Calculations on an antimony dopant on a germanium site in scheelite-type ZrGeO$_4$ (in the growth that favours it most) with r²SCAN with HSE06 band edges (remark: further charges may be stable) yield a formation energy in the +1 charge state with the Fermi level at the valence band maximum of -2.21 eV, a formation energy in the 0 charge state with the Fermi level at the valence band maximum of 2.04 eV and a formation energy in the -1 charge state with the Fermi level at the valence band maximum of 6.12 eV.
With r²SCAN with HSE06 band edges, we obtain for Mg on V's site in Mg2V2O7 (P-1) (site 2i at 0.36 0.29 0.86, in the growth that favours it most) a formation energy in the +1 charge state with the Fermi level at the valence band maximum of 3.69 eV, a formation energy in the 0 charge state with the Fermi level at the valence band maximum of 5.25 eV, a formation energy in the -1 charge state with the Fermi level at the valence band maximum of 7.52 eV, a formation energy in the -2 charge state with the Fermi level at the valence band maximum of 9.97 eV and a formation energy in the -3 charge state with the Fermi level at the valence band maximum of 13.27 eV.
Calculations on a cobalt dopant on a molybdenum site in MoCaSr$_2$O$_6$ (P2$_1$/c, No. 14) (in the growth that favours it most) with r²SCAN with HSE06 band edges yield a formation energy in the +1 charge state with the Fermi level at the valence band maximum of 1.32 eV.
With r²SCAN with HSE06 band edges, we obtain for interstitial S in Y2OS2 (P21/c) (in the growth that favours it most) (remark: further charges may be stable) a formation energy in the +2 charge state with the Fermi level at the valence band maximum of 0.31 eV.
Calculations on a manganese dopant on a tin site in SnMgAg$_2$S$_4$ (I$\bar{4}$, No. 82) (in the growth that favours it most) with r²SCAN with HSE06 band edges (remark: further charges may be stable) yield a formation energy in the +1 charge state with the Fermi level at the valence band maximum of 0.60 eV and a formation energy in the 0 charge state with the Fermi level at the valence band maximum of 1.10 eV.
Calculations on interstitial Zn in Mg3ZnO4 (Pm-3m) (in the growth that favours it most) with r²SCAN with HSE06 band edges (remark: further charges may be stable) yield a formation energy in the +2 charge state with the Fermi level at the valence band maximum of 1.47 eV.
With r²SCAN with HSE06 band edges, we obtain for a niobium self-interstitial in monoclinic NbAlO$_4$ (in the growth that favours it most) a formation energy in the -1 charge state with the Fermi level at the valence band maximum of 8.48 eV.
With r²SCAN with HSE06 band edges, we obtain for a manganese dopant on a magnesium site in MgCu$_2$SiSeS$_3$ (Cm, No. 8) (in the growth that favours it most) a formation energy in the 0 charge state with the Fermi level at the valence band maximum of -0.02 eV.
With r²SCAN with HSE06 band edges, we obtain for antisite bismuth on the yttrium sublattice in BiYO$_3$ (R3c, No. 161) (in the growth that favours it most) (remark: further charges may be stable) a formation energy in the 0 charge state with the Fermi level at the valence band maximum of 0.35 eV.
With r²SCAN with HSE06 band edges, we obtain for a hafnium dopant on an aluminum site in YAG (Al$_5$Y$_3$O$_{12}$) (site 16a at 0 0 0, in the growth that favours it most) a formation energy in the +1 charge state with the Fermi level at the valence band maximum of -4.23 eV.
With r²SCAN with HSE06 band edges, we obtain for a nitrogen self-interstitial in ordered In$_{0.5}$Al$_{0.5}$N (I$\bar{4}$2d, No. 122) (in equilibrium with the phases into which the crystal would decompose) (remark: further charges may be stable) a formation energy in the +3 charge state with the Fermi level at the valence band maximum of 1.18 eV.
Calculations on C on O's site in SrSiO3 (P-1) (site 2i at 0.44 0.69 0.86, in the growth that favours it most) with r²SCAN with HSE06 band edges yield a formation energy in the +4 charge state with the Fermi level at the valence band maximum of -1.91 eV, a formation energy in the +3 charge state with the Fermi level at the valence band maximum of -1.33 eV and a formation energy in the +2 charge state with the Fermi level at the valence band maximum of -0.52 eV.
With r²SCAN with HSE06 band edges, we obtain for a tungsten dopant on an antimony site in LiSbF$_6$ (R$\bar{3}$, No. 148) (in the growth that favours it most) (remark: further charges may be stable) a formation energy in the +1 charge state with the Fermi level at the valence band maximum of -5.00 eV and a formation energy in the 0 charge state with the Fermi level at the valence band maximum of 0.42 eV.
Calculations on a niobium dopant on a hafnium site in monoclinic Mo$_2$HfO$_8$ (C2/c, No. 15) (in the growth that favours it most) with r²SCAN with HSE06 band edges (remark: further charges may be stable) yield a formation energy in the +1 charge state with the Fermi level at the valence band maximum of -2.31 eV and a formation energy in the 0 charge state with the Fermi level at the valence band maximum of 1.25 eV.
Calculations on antisite fluorine on the oxygen sublattice in VNaO$_2$F$_2$ (P2$_1$, No. 4) (site 2a at 0.41 0.51 0.86, in the growth that favours it most) with r²SCAN with HSE06 band edges (remark: further charges may be stable; Its formation energy is below zero at every Fermi level, so either the crystal takes up this defect in bulk, or a competing phase that would limit it isn't listed) yield a formation energy in the 0 charge state with the Fermi level at the valence band maximum of -0.38 eV.
With r²SCAN with HSE06 band edges, we obtain for a hafnium self-interstitial in HfBa$_2$O$_4$ (I4/mmm, No. 139) (in the growth that favours it most) a formation energy in the +2 charge state with the Fermi level at the valence band maximum of -0.95 eV.